Simulation summary

gaseous SnMe3(vinyl), name: trimethyl(vinyl)tin
functional: PBE0-D3(BJ)//ωB97X-D3(BJ)
remark: not checked against measurements
vertical ionization energy: 9.05 eV
adiabatic ionization energy: 8.41 eV

gaseous SnH2I2, name: dihydridodiiodotin
functional: PBE0-D3(BJ)//ωB97X-D3(BJ)
remark: not checked against measurements
vertical ionization energy: 9.22 eV
adiabatic ionization energy: 8.97 eV
adiabatic electron affinity: 1.83 eV

gaseous HfCl2(OiPr), name: dichloro(isopropoxo)hafnium
functional: PBE0-D3(BJ)//ωB97X-D3(BJ)
remark: not checked against measurements
vertical ionization energy: 7.29 eV
adiabatic ionization energy: 6.95 eV
vertical electron affinity: 0.79 eV
adiabatic electron affinity: 0.82 eV
anion vertical detachment energy: 0.93 eV

gaseous InMeF2, name: difluoro(methyl)indium
functional: CCSD(T)//ωB97X-D3(BJ)
remark: not checked against measurements
vertical ionization energy: 11.80 eV
adiabatic ionization energy: 10.61 eV
vertical electron affinity: 0.33 eV
adiabatic electron affinity: 1.39 eV
anion vertical detachment energy: 2.37 eV

gaseous TiCpH2, name: (cyclopentadienyl)dihydridotitanium
functional: CCSD(T)//ωB97X-D3(BJ)
remark: not checked against measurements
vertical ionization energy: 7.43 eV
adiabatic ionization energy (the cation is rearranged): 6.51 eV
vertical electron affinity: 0.61 eV
adiabatic electron affinity: 0.84 eV
anion vertical detachment energy: 1.01 eV

gaseous C6H5Br, name: bromobenzene
functional: B2GP-PLYP-D3(BJ)//ωB97X-D3(BJ)
vertical ionization energy: 9.03 eV
adiabatic ionization energy: 8.87 eV

gaseous Mo(CO)3(PF3), name: tricarbonyl(trifluorophosphine)molybdenum
functional: B2GP-PLYP-D3(BJ)//ωB97X-D3(BJ)
remark: not checked against measurements
vertical ionization energy: 8.68 eV
adiabatic ionization energy: 8.30 eV
vertical electron affinity: 1.59 eV
adiabatic electron affinity: 1.89 eV
anion vertical detachment energy: 2.08 eV

gaseous B(OMe)3, name: trimethoxyborane
functional: PBE0-D3(BJ)//ωB97X-D3(BJ)
remark: not checked against measurements
vertical ionization energy: 10.13 eV
adiabatic ionization energy: 9.80 eV

gaseous Zn(OH), name: hydroxozinc
functional: r2SCAN-D4//ωB97X-D3(BJ)
remark: not checked against measurements
vertical ionization energy: 8.93 eV
adiabatic ionization energy: 8.86 eV
vertical electron affinity: 1.38 eV
adiabatic electron affinity: 1.47 eV
anion vertical detachment energy: 1.59 eV

gaseous InMe2(CH2tBu), name: dimethyl(neopentyl)indium
functional: PBE0-D3(BJ)//ωB97X-D3(BJ)
remark: not checked against measurements
vertical ionization energy: 8.30 eV
adiabatic ionization energy: 7.39 eV
adiabatic electron affinity: 0.29 eV
anion vertical detachment energy: 1.01 eV

gaseous MoSF2, name: difluorosulfidomolybdenum
functional: B2GP-PLYP-D3(BJ)//ωB97X-D3(BJ)
remark: not checked against measurements; spin-contaminated
vertical ionization energy: 9.44 eV
adiabatic ionization energy: 8.96 eV
vertical electron affinity: 1.88 eV
adiabatic electron affinity: 2.14 eV
anion vertical detachment energy: 2.51 eV

gaseous Al(CF3)Cl2, name: dichloro(trifluoromethyl)aluminium
functional: ωB97M-V//ωB97X-D3(BJ)
vertical ionization energy: 11.81 eV
adiabatic ionization energy: 10.55 eV

gaseous GaCl2(NMe3), name: dichloro(trimethylamine)gallium
functional: ωB97M-V//ωB97X-D3(BJ)
remark: not checked against measurements
vertical ionization energy: 7.59 eV
adiabatic ionization energy: 6.31 eV
vertical electron affinity: 1.23 eV
adiabatic electron affinity: 2.30 eV
anion vertical detachment energy: 3.24 eV

gaseous SiCpH, name: (cyclopentadienyl)hydridosilicon
functional: ωB97M-V//ωB97X-D3(BJ)
remark: not checked against measurements
vertical ionization energy: 8.39 eV
adiabatic ionization energy: 7.42 eV
vertical electron affinity: 0.05 eV
adiabatic electron affinity (the anion is rearranged): 0.41 eV
anion vertical detachment energy (the anion is rearranged): 1.04 eV

gaseous Ti(NH2)3(NMe2), name: triamido(dimethylamido)titanium
functional: PBE0-D3(BJ)//ωB97X-D3(BJ)
remark: not checked against measurements
vertical ionization energy: 7.97 eV
adiabatic ionization energy: 7.01 eV
adiabatic electron affinity: 0.18 eV
anion vertical detachment energy: 0.76 eV

gaseous Rh(thd), name: (2,2,6,6-tetramethyl-3,5-heptanedionato)rhodium
functional: r2SCAN-D4//ωB97X-D3(BJ)
remark: not checked against measurements; a ground state's spin is unsure
vertical ionization energy: 6.59 eV
adiabatic ionization energy: 6.50 eV
vertical electron affinity: 0.79 eV
adiabatic electron affinity: 0.84 eV
anion vertical detachment energy: 1.04 eV